We ran r2SCAN+rVV10 on HfAgBa2S5 (space group No. 36) and found that its occupied S 3p band center relative to the Fermi level is -2.17 eV.
We ran r²SCAN on SnZnAg2 (space group No. 123) and found that its n(Ag 4d) per atom summed over filled states is 9.8, its occupied Ag 4d band center relative to the Fermi level is -5.26 eV, its n(Zn 3d) per atom summed over filled states is 10, its occupied Zn 3d band center relative to the Fermi level is -7.86 eV, its n(Sn 5s) per atom summed over filled states is 1.7 and its occupied Sn 5s band center relative to the Fermi level is -7.46 eV.
We ran r²SCAN on Y2La2Si2O (space group No. 139) and found that its interband contribution to ε2 at 0.5 eV is 28, its interband contribution to ε2 at 0.75 eV is 18, its interband contribution to ε2 at 1 eV is 16, its interband contribution to ε2 at 1.25 eV is 14, its interband contribution to ε2 at 1.5 eV is 16 and its interband contribution to ε2 at 2 eV is 14.
When Al4Ca2Sr (space group No. 71) is calculated with r²SCAN (remark: metallic, and in good metals electrons carry most of the heat), the bulk modulus divided by modulus of rigidity is 1.32, the P-wave velocity VP is 5.49 km s⁻¹, the transverse acoustic velocity is 3.37 km s⁻¹, the Debye sound velocity vD is 3.72 km s⁻¹, the Debye temperature θD is 368 K and the minimal lattice thermal conductivity (k_min) is 0.75 W/m·K.